When Sn on Si's site next to interstitial Cr in diamond cubic Si (Fd-3m) (charge +1, spin 5/2, about C2v symmetry, nucleus: Si with 4 Si at 2.35 to 2.42 Å and 1 Cr at 2.74 Å, 2.74 Å from the atom with the most spin) is calculated with PBEsol on HSE06 geometries (remark: the isotropic part lacks core polarization), the Si-29 contact hyperfine constant is 2.06 MHz and the anisotropic ²⁹Si hyperfine constant b (A∥ = a + 2b) is -1.65 MHz.
When the Au_Si defect in 3C-carborundum (3C polytype, charge +2, spin 1/2, about C3v symmetry, nucleus: Si with 4 C at 1.87 to 1.88 Å, 5.03 Å from the atom with the most spin, mean of 3 alike) is calculated with DFT-HSE06 (remark: the isotropic part lacks core polarization), the Si-29 contact hyperfine constant is -2.67 MHz and the anisotropic ²⁹Si hyperfine constant b (A∥ = a + 2b) is -1.29 MHz.
When the F_O–La_Hf center in hafnium(IV) silicate (I41/amd) (charge -1, spin 1/2, about Cs symmetry, nucleus: Si with 3 O at 1.64 to 1.65 Å and 1 F at 1.85 Å, with the most spin) is calculated with PBEsol on HSE06 geometries (remark: this charge is never the stable one; the isotropic part lacks core polarization), the Si-29 contact hyperfine constant is -596 MHz and the anisotropic ²⁹Si hyperfine constant b (A∥ = a + 2b) is -34.5 MHz.
We ran DFT-HSE06 on the Ga_Si–Ge_Si center in α-quartz silicon(IV) oxide (charge 0, spin 1/2, about C1 symmetry, nucleus: Si with 4 O at 1.60 to 1.62 Å, 3.97 Å from the atom with the most spin) (remark: HSE06, which gave the structure, may spread the hole too far; the isotropic part lacks core polarization) and found that its Si-29 contact hyperfine constant is 2.29 MHz and its anisotropic ²⁹Si hyperfine constant b (A∥ = a + 2b) is -0.41 MHz.